First-principles data

crystal	symmetry	system	theory	remark	result	observed
monoclinic Sn3PtSe8	P2/m	neutral missing selenium atom (site 3 of 4), supercell size: 24 atoms, reference: pure elements	PET-MAD-S 1.6 (machine-learned potential)	doubtful: it includes the strain energy of another functional's geometry	formation energy 1.6 eV	-
silver subfluoride (Ag2F)	P-3m1	(11-20) surface, 4.4 Å film	PET-MAD-S 1.6 (machine-learned potential)	-	surface energy 0.8 J/m²	-
CrFe2	P-3m1	(10-10) surface, 13.7 Å film	PBEsol	-	theoretical band gap 0.0 eV	-
rhombohedral NaSbSe2	R-3m	phosphorus-for-selenium substitution, 1/32 substitution	SCAN	doubtful: the cells may differ in a second way, such as a distortion that only some of them made, so their differences needn't come from the stated change	theoretical widest gap near the Fermi level 0.906 eV	undoped NaSbSe2 (Fm-3m): band gap = 1.3 eV (298 K, approximate)
cubic Cd3HgTe4	P-43m	-	PBE	-	highest zone-centre vibration of the computed cell 135.8 cm⁻¹; energy of mixing from HgTe and CdTe in the F-43m structure 3.420 meV/atom	-
diamond cubic silicon	Fd-3m	neutral single vacancy, 32 atoms per supercell	SCAN	-	net spin moment of the cell 2 μB; largest spin moment on one atom 0.135 μB	-
tetragonal CoNi4Al5	P4/m	(110) surface plane, thickness t = 9.1 Å	PBE	-	density of states within about 0.2 eV of the Fermi level 0.571 states/eV per atom; spin polarisation near the Fermi level 3.02 %; largest spin moment on one atom 0.118 μB	-
orthorhombic In2GaAlSbAs3	Pmm2	-	LDA	-	mean distance from As to its 4 nearest neighbours 2.542 Å	-
hexagonal In2CO	P-6m2	(11-20) surface plane, thickness t = 3.9 Å	PET-OMAD-S (machine-learned potential)	-	surface energy 0.8 J/m²	-
orthorhombic GeSiO4	Cmmm	neutral missing silicon atom, 24 atoms per supercell	PBEsol	-	mean outward shift of the defect site's first shell of neighbours 0.123 Å; largest shift of a host atom 0.190 Å	-
MgZnSSe	P3m1	-	LDA	-	volume 22 Å³ per atom	-
orthorhombic TiTaSi4	F222	(110) surface plane, thickness t = 8.3 Å	r²SCAN	-	density of states within about 0.2 eV of the Fermi level 0.501 states/eV per atom	-
rhombohedral ZrSiC2	R3m	neutral missing silicon atom, 28 atoms per supercell	HSE06	doubtful	theoretical widest gap near the Fermi level 0.500 eV	-
B2 AuZn	-	neutral zinc on the gold site, 32 atoms per supercell	r²SCAN	-	density of states within about 0.4 eV of the Fermi level 0.222 states/eV per atom	-
β-silicon nitride	-	(0001) surface plane, thickness t = 7.3 Å	r²SCAN	-	theoretical band gap 2.2 eV	bulk Si3N4 (amorphous): band gap = 5.0 eV (approximate value)
4H-germanium	P63/mmc	(0001) surface plane, d_slab = 19.7 Å, hydrogen termination	PBEsol	-	surface energy relative to the bulk and H2 molecules 0.295 J/m²	-